Computed values

O interstitial in an electrode/dielectric/electrode stack of (010)-oriented monoclinic ZrO2 between TiN(001), interface 1, 2.0 Å from the electrode's surface plane, 9.2×10¹³ /cm² by PBEsol (remark: one site in one model; the defect moves or rebonds away from this site; not checked against measurements) => defect formation energy, EF set by the metal electrode, μ from the total energy of the O2 molecule -5.05 eV
interstitial H in a stack of orthorhombic Hf0.5Zr0.5O2 between TiN(111) electrodes with 5.6 more O per nm², interface 1, 2.6 Å on the electrode side, density per area 6.3×10¹³ cm⁻² by PBEsol (remark: one site in one model; not checked against measurements) => defect formation energy, EF set by the metal electrode, μ from the total energy of the H2 molecule 1.92 eV
an O vacancy in a stack of amorphous HfO2 between TiN(001) electrodes with 5.2 more O per nm², 7.8 Å from the electrode's outer plane at interface 1, in the amorphous HfO2, at a site bonded to 4 Hf, 8.6×10¹³ per cm² by r2SCAN (remark: one site in one model; the defect moves or rebonds away from this site; includes another atom's leaving its site; includes a wider rearrangement of the stack; a lone defect's would differ; not checked against measurements) => defect formation energy, EF set by the metal electrode, μ from the total energy of the O2 molecule 2.04 eV, ΔE for O scavenging from this site into an inner N site of the electrode, displaced N towards or into the interface (negative if favourable) 2.52 eV, ΔE(O: this site → nearer interface), negative if favorable 0.20 eV
extra H atom at an interstitial site in an Mo(110)/a-Al2O3/Mo(110) sandwich, interface 1, 2.7 Å on the electrode side, density per area 8.9×10¹³ cm⁻² by LAK (remark: one site in one model; not checked against measurements) => defect formation energy, EF set by the metal electrode, μ from the total energy of the H2 molecule 0.48 eV
Si on Hf's site in a stack of monoclinic HfO2(010) between Mo(110) electrodes, 2.9 Å from the electrode's outer plane at interface 1, at a site bonded to 1 Mo + 5 O, 9.4×10¹³ per cm² by HSE06 (remark: one site in one model; includes another atom's leaving its site; a hybrid's energy for a metal is a doubtful reference; not checked against measurements) => formation energy with the Fermi level aligned to that of the electrode, using Si and hcp Hf as reference states 3.11 eV
Al_Hf in an amorphous-HfO2 stack between W(110) electrodes carrying 6.2×10¹⁴ additional O per cm², in a-HfO2, 3.1 Å from the outermost atomic plane of the electrode at interface 1, coordinated by 7 O, 8.8×10¹³ cm⁻² by r2SCAN (remark: one site in one model; includes a wider rearrangement of the stack; not checked against measurements) => E_form at the electrode's EF, chemical potentials from fcc Al and hcp Hf 1.21 eV
V_O in a stack of (001) m-HfO2 between (001) TaC electrodes, 2.1 Å from the outermost atomic plane of the electrode at interface 1, coordinated by 2 Hf and 1 Ta, 7.5×10¹³ cm⁻² by PBEsol (remark: one site in one model; includes another atom's leaving its site; not checked against measurements) => defect formation energy, EF set by the metal electrode, μ from the total energy of the O2 molecule 4.77 eV, energy change on transferring O from this site to an interstitial site within the gate metal (negative if favorable) 5.84 eV, ΔE_scav for O from this site into a C vacancy already present in the electrode (< 0 favourable) 2.14 eV, ΔE(O: this site → nearer interface), negative if favorable 1.12 eV
Si on Hf's site in a stack of amorphous HfO2 between Pt(111) electrodes, 3.2 Å from the electrode's outer plane at interface 1, in the amorphous HfO2, at a site bonded to 6 O, 9.9×10¹³ per cm² by PBEsol (remark: one site in one model; not checked against measurements) => formation energy with the Fermi level aligned to that of the electrode, using Si and hcp Hf as reference states 2.40 eV